[r²SCAN] Zr3Pd2Zn in P4mm: electron occupation of the 4d subshell per zirconium atom = 3.1, DOS-weighted average of E − EF over occupied Zr 4d states = -1.77 eV, electron occupation of the 4d subshell per palladium atom = 9.3, DOS-weighted average of E − EF over occupied Pd 4d states = -3.59 eV, electron occupation of the 3d subshell per zinc atom = 9.9, DOS-weighted average of E − EF over occupied Zn 3d states = -7.44 eV
[r²SCAN] CaGa3(BO3)4 in R32, No. 155: abs(CQ) for Ga = 11.3 MHz, max. NQR freq. (Ga) = 5.88 MHz
[r²SCAN] BaAg2RuF8 in P2/m: Ru–F nearest-neighbor distance = 1.89 Å, Ag–F nearest-neighbor distance = 2.38 Å, Ba–F nearest-neighbor distance = 2.60 Å
[r2SCAN+rVV10] C12H9BrN4O in P-1, No. 2: average electron effective mass = 6.00 m0
[r2SCAN shifted to the HSE06 gap] NaFeNbS3 in P2_1/m, No. 11: calculated absorption edge offset above Eg = 0.42 eV, direct-transition absorption onset at α = 10 × 10⁴ cm⁻¹ = 1.31 eV, direct contribution to the absorption coefficient at 589 nm = 23 per μm, maximum theoretical PV efficiency for a 0.5-micrometer-thick absorber (direct absorption only) = 20.2 %
[r²SCAN] Pd9Cu2In in P4/mmm, No. 123: calculated bandgap = 0.00 eV
[r²SCAN] Ti2NbMo3 in Cmmm: mean atomic volume = 16.0 Å³/atom
[r²SCAN] Ag3Mg2F7 in I4/mmm, No. 139: Mg–F nearest-neighbor distance = 1.95 Å, Ag–F nearest-neighbor distance = 2.29 Å
[r2SCAN+rVV10] C16H12F3NO3 in P-1: H–N nearest-neighbor distance = 1.07 Å, C–H nearest-neighbor distance = 1.08 Å, C–O nearest-neighbor distance = 1.22 Å, C–F nearest-neighbor distance = 1.34 Å, minimum C–C interatomic distance = 1.35 Å
[r²SCAN] ZrTi2Ni3PdAs4 in Pm, No. 6: heat of formation = -0.78 eV/atom
[r²SCAN] Sc2RhSn6 in Cmmm, No. 65: mean atomic volume = 22.9 Å³/atom
[r2SCAN shifted to the HSE06 gap with spin–orbit coupling] full-Heusler Sr2AuBi: refractive index n (λ → ∞) = 5.47, ε∞ = 30.0, refractive index at 589 nm = 2.80, direct-transition absorption onset at α = 1 × 10⁴ cm⁻¹ = 0.39 eV, calculated absorption edge offset above Eg = 0.07 eV, direct-transition absorption onset at α = 10 × 10⁴ cm⁻¹ = 0.76 eV